DFT-r2SCAN predicts that neutral v_Br (next to 3 V) in a sheet of CdV₂Br₆ (27-atom simulation cell) (remark: not the ground state) has a total spin magnetic moment of the cell of 19 μ_B and a largest on-site spin moment of 2.836 μ_B.
r2SCAN+SOC gives neutral Seᵢ in monoclinic Y₆CSe₅ [C2/m] (36-atom simulation cell) a DOS within ~0.4 eV of EF of 0.333 states/eV per atom.
r2SCAN0 predicts that rhombohedral Ga₂In₅As₇ [R3m] has a calculated widest DOS gap near the Fermi level EF of 1.156 eV and a calculated energy separation between the highest filled and lowest empty states of 1.156 eV.
M11 gives K8Au2TeCl5 [Fmm2] (close pair) a calculated widest DOS gap near the Fermi level EF of 6.664 eV and a calculated energy separation between the highest filled and lowest empty states of 6.664 eV.
DFT-HSE06 gives neutral V_Ag (site 1 of 2) in hexagonal BiAg₆Mg [P6̄m2] (24-atom cell, chemical potentials of the pure elements) (remark: doubtful: it includes the strain energy of another functional's geometry) an E_f of 0.46 eV.
SOGGA11 gives neutral Fᵢ in orthorhombic barium uranate [Pbcm] (24-atom simulation cell) a total spin magnetic moment of the cell of 1 μ_B and a largest on-site spin moment of 0.501 μ_B.
DFT-PBEsol predicts that Na_Sr (site 1 of 2) in rhombohedral CuSr₂Ba [R3m] (1 out of 14) has a DOS within ~0.4 eV of EF of 1.014 states/eV per atom.
N12 predicts that Li substituting for Ge in ZrGeO4 [I41/a] (1 in 10) has a total spin magnetic moment of the cell of 3 μ_B and a largest on-site spin moment of 0.446 μ_B.
DFT-HSE06 predicts that tetragonal ZnCu₂Au(1 0 0) surface [I4/mmm] (thickness t = 5.6 Å) has a WF of 4.43 eV.
PET-MAD-S 1.6 (machine-learned potential) predicts that rhombohedral Al₂PtCa(112̄0) surface [R3m] (thickness t = 10.8 Å) has a γ_surf of 1.19 J/m2.
DFT (LDA) predicts that double perovskite ReFeCa₂O₆(0 1 0) surface (thickness t = 11.1 Å) (remark: doubtful) has a CBM depth below vacuum of 4.35 eV.
DFT-PBEsol predicts that orthorhombic Ni₅PdFe₆(0 1 0) surface [Cmmm] (thickness t = 15.9 Å) has a γ_surf of 2.81 J/m2.